Computed values

Task: estimate the r²SCAN result for Ba$_3$ZnRu$_2$O$_9$ (P-3m1) (at T = 300 K).
Answer: frequency below which heat is carried (50%) 69 cm-1 and frequency below which heat is carried (90%) 212 cm-1